Simulation summary

Compound; Space group; Theory; Result
CaBeB2O5; P21/c; r2SCAN; "boron 2p occupation number per atom 1.1; occupied B 2p band center relative to the valence band maximum -4.72 eV; oxygen 2p occupation number per atom 5.0; occupied O 2p band center relative to the valence band maximum -2.65 eV"
Na2Cr2TiS6; C2/m, monoclinic; r2SCAN; "chromium 3d occupation number per atom 4.7; occupied Cr 3d band center relative to the valence band maximum -2.08 eV; titanium 3d occupation number per atom 2.5; sulfur 3p occupation number per atom 4.8; occupied S 3p band center relative to the valence band maximum -2.73 eV"
WPO5; P2_12_12_1, orthorhombic; r2SCAN+U; "tungsten 5d occupation number per atom 3.3; occupied W 5d band center relative to the valence band maximum -5.69 eV; phosphorus 3p occupation number per atom 1.0; occupied P 3p band center relative to the valence band maximum -7.81 eV; oxygen 2p occupation number per atom 4.8; occupied O 2p band center relative to the valence band maximum -5.46 eV"
(O2)Pd2(HF)2(HF2)F8; P-1, triclinic; r2SCAN+rVV10; "palladium 4d occupation number per atom 7.5; occupied Pd 4d band center relative to the valence band maximum -3.46 eV; oxygen 2p occupation number per atom 3.4; occupied O 2p band center relative to the valence band maximum -6.93 eV; hydrogen 1s occupation number per atom 0.3; occupied H 1s band center relative to the valence band maximum -7.41 eV"
CeSc2I6; C2/m, monoclinic; r2SCAN+rVV10; "cerium 5d occupation number per atom 2.1; cerium 4f occupation number per atom 1.3; occupied Ce 4f band center relative to the valence band maximum -0.18 eV; scandium 3d occupation number per atom 1.8; occupied Sc 3d band center relative to the valence band maximum -2.55 eV; iodine 5p occupation number per atom 5.3"
CaYRh2As2; P-3m1, trigonal; r2SCAN; "yttrium 4d occupation number per atom 1.9; occupied Y 4d band center relative to the Fermi level -2.62 eV; rhodium 4d occupation number per atom 8.5; occupied Rh 4d band center relative to the Fermi level -2.44 eV; arsenic 4s occupation number per atom 1.6; occupied As 4s band center relative to the Fermi level -11.56 eV"
FePtCl6·6H2O; P-1, triclinic; r2SCAN+U+rVV10; "iron 3d occupation number per atom 6.2; occupied Fe 3d band center relative to the valence band maximum -3.17 eV; platinum 5d occupation number per atom 8.0; occupied Pt 5d band center relative to the valence band maximum -4.98 eV; oxygen 2p occupation number per atom 5.0; occupied O 2p band center relative to the valence band maximum -6.00 eV"
ThCr2Si2-type KNi2Se2; -; r2SCAN; "potassium 3p occupation number per atom 6.0; occupied K 3p band center relative to the Fermi level -14.85 eV; nickel 3d occupation number per atom 8.7; occupied Ni 3d band center relative to the Fermi level -2.15 eV; selenium 4p occupation number per atom 4.9; occupied Se 4p band center relative to the Fermi level -4.07 eV"
V3W(PO4)6; P1; r2SCAN+U; "vanadium 3d occupation number per atom 2.9; occupied V 3d band center relative to the valence band maximum -3.82 eV; tungsten 5d occupation number per atom 3.0; occupied W 5d band center relative to the valence band maximum -6.66 eV; phosphorus 3p occupation number per atom 1.0; occupied P 3p band center relative to the valence band maximum -6.24 eV"
Sc12Ni5Sn; Immm; r2SCAN; "scandium 3d occupation number per atom 1.9; occupied Sc 3d band center relative to the Fermi level -1.50 eV; nickel 3d occupation number per atom 8.9; occupied Ni 3d band center relative to the Fermi level -2.30 eV; tin 5s occupation number per atom 1.4; occupied Sn 5s band center relative to the Fermi level -7.91 eV"
Ra2PbThO6; R-3, rhombohedral; r2SCAN; "thorium 5f occupation number per atom 0.8; occupied Th 5f band center relative to the valence band maximum -1.42 eV; oxygen 2p occupation number per atom 5.0; occupied O 2p band center relative to the valence band maximum -1.57 eV"
La5Pd2Pt5; C2/m, monoclinic; r2SCAN; "platinum 5d occupation number per atom 9.0; occupied Pt 5d band center relative to the Fermi level -3.26 eV"
BaNiPdSb2; I-4m2, tetragonal; r2SCAN; "barium 5p occupation number per atom 6.0; occupied Ba 5p band center relative to the Fermi level -13.59 eV; nickel 3d occupation number per atom 9.0; occupied Ni 3d band center relative to the Fermi level -1.46 eV; palladium 4d occupation number per atom 9.4; occupied Pd 4d band center relative to the Fermi level -3.39 eV"
CaMo5O8; P2_1/c, monoclinic; r2SCAN+U; "molybdenum 4d occupation number per atom 4.2; occupied Mo 4d band center relative to the valence band maximum -3.20 eV; oxygen 2p occupation number per atom 5.0; occupied O 2p band center relative to the valence band maximum -4.17 eV"
Pd7Au3In; P1, triclinic; r2SCAN; "indium 5p occupation number per atom 2.0; occupied In 5p band center relative to the Fermi level -3.74 eV"
Y2NiB10; Pbam; r2SCAN; "yttrium 4d occupation number per atom 1.7; occupied Y 4d band center relative to the Fermi level -4.22 eV; nickel 3d occupation number per atom 8.6; occupied Ni 3d band center relative to the Fermi level -3.12 eV; boron 2p occupation number per atom 2.5; occupied B 2p band center relative to the Fermi level -5.26 eV"
Sr2Mn(BO3)2; R-3m, rhombohedral; r2SCAN+U; "manganese 3d occupation number per atom 5.2; occupied Mn 3d band center relative to the valence band maximum -2.28 eV; boron 2p occupation number per atom 1.0; occupied B 2p band center relative to the valence band maximum -5.75 eV; oxygen 2p occupation number per atom 5.1; occupied O 2p band center relative to the valence band maximum -4.03 eV"
SrLuCuTe3; Cmcm, orthorhombic; r2SCAN+rVV10; "lutetium 5d occupation number per atom 2.1; lutetium 4f occupation number per atom 14; occupied Lu 4f band center relative to the valence band maximum -5.52 eV; copper 3d occupation number per atom 9.8; occupied Cu 3d band center relative to the valence band maximum -2.36 eV; tellurium 5s occupation number per atom 1.8"
C10H15N5O6PbS2; P-1; r2SCAN+rVV10; "oxygen 2p occupation number per atom 4.8; occupied O 2p band center relative to the valence band maximum -4.47 eV; nitrogen 2p occupation number per atom 3.8; occupied N 2p band center relative to the valence band maximum -5.78 eV; hydrogen 1s occupation number per atom 0.5; occupied H 1s band center relative to the valence band maximum -7.51 eV"
C11H5AuCl2F5N; P-1, triclinic; r2SCAN+rVV10; "nitrogen 2p occupation number per atom 3.6; occupied N 2p band center relative to the valence band maximum -4.98 eV; hydrogen 1s occupation number per atom 0.7; occupied H 1s band center relative to the valence band maximum -5.79 eV; gold 5d occupation number per atom 9.0; occupied Au 5d band center relative to the valence band maximum -3.60 eV"
Na3AcPu2S6; C2/m, monoclinic; r2SCAN; "sulfur 3p occupation number per atom 4.8; occupied S 3p band center relative to the valence band maximum -2.65 eV"
Ca4H5Si3B5O20; P1, triclinic; r2SCAN; "hydrogen 1s occupation number per atom 0.3; occupied H 1s band center relative to the valence band maximum -6.46 eV; silicon 3p occupation number per atom 0.9; occupied Si 3p band center relative to the valence band maximum -4.54 eV; boron 2p occupation number per atom 1.1; occupied B 2p band center relative to the valence band maximum -5.70 eV"
GaZrF5; C2/c, monoclinic; r2SCAN; "gallium 4s occupation number per atom 1.8; occupied Ga 4s band center relative to the valence band maximum -1.27 eV; gallium 4p occupation number per atom 0.5; occupied Ga 4p band center relative to the valence band maximum -3.64 eV; zirconium 4d occupation number per atom 1.5; occupied Zr 4d band center relative to the valence band maximum -5.45 eV"
Zr6InBi; Amm2; r2SCAN; "bismuth 6s occupation number per atom 1.6; occupied Bi 6s band center relative to the Fermi level -11.80 eV; bismuth 6p occupation number per atom 3.5; occupied Bi 6p band center relative to the Fermi level -3.66 eV"